| compound | space group | case | experiment | method | result |
|---|---|---|---|---|---|
| Mn3GaN | No. 221 | biaxially strained by +0.8% in the (001) plane | unstrained Mn3GaN (cubic, Pm-3m): ordered moment = 2.34 μB (for Mn, 4.2 K) | GGA-PBEsol | electronic DOS in a window of about ±0.2 eV centered on the Fermi energy 0.686 states/eV per atom; degree of spin polarisation around EF -29.09 %; maximum spin magnetic moment on a single atom 1.022 Bohr magnetons; elastic strain energy 2.269 meV atom⁻¹; mean in-plane stress (negative in compression) 4.451 GPa |
| ordered PtGe0.5Si0.5 | No. 11 | biaxially strained by +0.5% in the (010) plane | - | GGA-PBE | electronic DOS in a window of about ±0.2 eV centered on the Fermi energy 0.272 states/eV per atom; elastic strain energy 0.449 meV atom⁻¹; mean in-plane stress (negative in compression) 0.996 GPa |
| CaGa2 | No. 194 | - | - | GGA-PBEsol | electronic DOS in a window of about ±0.2 eV centered on the Fermi energy 0.126 states/eV per atom |
| PdWS2Se2 | No. 10 | - | - | GGA-PBEsol | electronic DOS in a window of about ±0.2 eV centered on the Fermi energy 0.582 states/eV per atom |